Calculated properties

crystal & space group & system & theory & IP [eV] \\
\hline
In$_4$PAsSb$_2$(11$\bar{2}$0) slab & #156 & 11.0 Å thick layer & DFT (PBEsol) & 4.8 \\
Al$_2$S$_2$Se & #12 & nanosheet, 4-layer-thick film & MGGAC & 6.6 \\
AcBr$_2$I(110) slab & #63 & 8.9 Å thick layer & TASK & 6.3 \\
Rb$_2$H$_2$Te(010) slab & #15 & 8.9 Å thick layer & DFT (r2SCAN) & 3.7 \\
In$_2$Al$_3$P$_2$As$_3$(100) slab & #5 & 9.1 Å thick layer & DFT (PBEsol) & 4.7 \\
Ra$_2$AuO$_3$(010) slab & #71 & 8.9 Å thick layer & DFT (PBEsol) & 3.2 \\
Cs$_4$TeHI(100) slab & #107 & 8.5 Å thick layer & HSEsol & 2.9 \\
SrMg$_2$F$_6$(11$\bar{2}$0) slab & #162 & 10.5 Å thick layer & DFT (r2SCAN) & 8.8 \\
Zr$_3$TiS$_8$ & #166 & nanosheet, 3-layer-thick film & DFT-LDA & 6.4 \\
scandium iodide & #148 & nanosheet, 2-layer-thick film & vdW-DF2 & 6.5 \\
S1 Se1 Te1 Zn3 & Imm2, orthorhombic & (100) face, thickness t = 8.1 Å & DFT-LDA & 5.6 \\
NiSiSe(010) slab & #29 & 11.4 Å thick layer & hybrid DFT (HSE06) & 5.5 \\